Computed values

* GaZrTe [I4/mmm, #139]: r2SCAN+rVV10 magnetization M 0.00 Bohr magnetons per atom
* RuVN [P3m1]: r2SCAN+rVV10 magnetization M 0.00 Bohr magnetons per atom
* αII-vanadium oxyphosphate: r2SCAN+rVV10 magnetization M 0.00 Bohr magnetons per atom
* CdZn26S27 [F-43m]: r2SCAN magnetization M 0.00 Bohr magnetons per atom
* LiBeAlO3 [P63mc, #186]: r2SCAN magnetization M 0.00 Bohr magnetons per atom
* TaVO5 [P4/nmm, #129]: r2SCAN magnetization M 0.00 Bohr magnetons per atom
* Mg2HfNi2 [I4mm, #107]: r2SCAN (remark: the magnetic order is undecided) magnetization M 0.03 Bohr magnetons per atom
* GdBC [P-6m2, #187]: PBE magnetization M 0.00 Bohr magnetons per atom
* Hf3Ti2Sn3 [P63/mcm, #193]: r2SCAN magnetization M 0.00 Bohr magnetons per atom
* BaGaSnH [P3m1, #156]: r2SCAN+rVV10 magnetization M 0.00 Bohr magnetons per atom
* low-temperature Mn4Al11: r2SCAN magnetization M 0.14 Bohr magnetons per atom
* L12 ZrIr3 [Pm-3m]: r2SCAN magnetization M 0.00 Bohr magnetons per atom
* Tl2AlSe2Br [I-4m2, #119]: HSE06+D3 magnetization M 0.00 Bohr magnetons per atom
* YZrNi2 [P21/m, #11]: r2SCAN magnetization M 0.00 Bohr magnetons per atom
* C14 LuMg2 [P63/mmc]: r2SCAN magnetization M 0.00 Bohr magnetons per atom
* Ta2Se3 [R3m, #160]: r2SCAN+rVV10 magnetization M 0.00 Bohr magnetons per atom
* Y2O2(SeO3) [P-1]: r2SCAN magnetization M 0.00 Bohr magnetons per atom
* neptunium trioxide [C2/c, #15]: r2SCAN magnetization M 0.00 Bohr magnetons per atom
* ThRuGa2 [Cmcm, #63]: r2SCAN magnetization M 0.00 Bohr magnetons per atom
* Na6SrSnO6 [R3, #146]: r2SCAN+rVV10 magnetization M 0.00 Bohr magnetons per atom
* TbNi3ZnSn [R3m, #160]: PBEsol (remark: 4f moments left out) magnetization M 0.00 Bohr magnetons per atom
* Zr3I2Cl [Cm, #8]: optB86b-vdW magnetization M 0.00 Bohr magnetons per atom
* ThFeH6 [R-3m, #166]: r2SCAN magnetization M 0.00 Bohr magnetons per atom
* potassium molybdate(VI) [C2/m, #12]: r2SCAN magnetization M 0.00 Bohr magnetons per atom